compound, space group, case, theory, remark, conduction band minimum below the vacuum level [eV]
monoclinic SrZrO3(001), "C2/c, monoclinic", film thickness 11.1 Å, HLE16, -, 2.09
CaPb2Br6, -, "Te on the Br site (next to 3 Pb) in a sheet, site fraction 1/18", HISS, doubtful, 5.90
La2AsSb, P63/mmc, "(11-20) surface, 4.4 Å film", WC, -, 2.87
ordered WS1.5Te0.5, -, nanosheet, DFT-LDA, doubtful, 4.48
rhombohedral Bi2S3(0001), "R-3c, rhombohedral", film thickness 9.3 Å, HSE12, -, 3.32
RbLiSe, P4/nmm, "(100) surface, 6.8 Å film", DFT-LDA, -, 2.51
monoclinic CaAuBiSe3(010), "P21/m, monoclinic", film thickness 4.0 Å, HLE17, -, 4.81
YAgS2, P2/m, "(100) surface, 19.4 Å film", GGA-PBEsol, -, 3.35
orthorhombic Al2MnWO8(010), "Cmmm, orthorhombic", film thickness 9.7 Å, HISS, -, 6.30
MoSeTe, P63mc, "sheet, 2 layers", rev-vdW-DF2, doubtful, 4.96
Hg3S2Se, Cc, "(010) surface, 12.7 Å film", r²SCAN, -, 5.01
tetragonal ordered PbS0.5Se0.5(001), "I41/amd, tetragonal", film thickness 9.0 Å, HSE, -, 3.46